Y$_2$TaNbO$_8$ (C222), uniaxial [001] strain of +1.2% by PBE (remark: doubtful) => m$_e$* 0.50 m_0
fluorite MgF$_2$, uniaxial [110] strain of -3% by PBE => m$_e$* 0.50 m_0
Ti$_2$Si$_3$C$_5$ (R3m), (0001) biaxial strain, ε = +1.2% by PBEsol => m$_e$* 0.71 m_0
Al$_4$Se$_3$S (Cm), lattice fixed to that of Ga$_4$Se$_3$S by LDA (remark: doubtful) => m$_e$* 0.37 m_0